Calculated properties

Σ5 (310)[001] symmetric tilt GB in CsCl-type RuAl with Ag on Ru sites, number of solute atoms per unit GB area = 1.18 nm⁻² | r2SCAN + Landauer transport (remark: this method missed its lab check on pure metals' clean boundaries; the solute hardly binds there; the solute's site lies off the boundary plane; may not be converged) | specific resistance added to the clean boundary's: -0.26 fΩ m² | specific resistance: 2.13 fΩ m² | mean electron reflection probability: 73.6 % | Landauer conductance per area: 0.3450 ×10¹⁵ S/m²
interstitial carbon at an asymmetric 64° grain boundary in hexagonal close-packed ruthenium, boundary planes (8 9̄ 1 12)/(3 2 5̄ 1̄8), number 66 of 106 candidate sites, most stable first, ranked by a machine-learned force field, solute areal density 0.8 nm⁻² | r2SCAN + Landauer transport (remark: this method missed its lab check on pure metals' clean boundaries) | specific resistance added to the clean boundary's: -0.017 fΩ m² | specific resistance: 0.675 fΩ m² | mean electron reflection probability (incident from the (8 -9 1 12) grain): 52.9 % | mean electron reflection probability (incident from the (3 2 -5 -18) grain): 54.8 % | Landauer conductance per area: 0.7971 ×10¹⁵ S/m²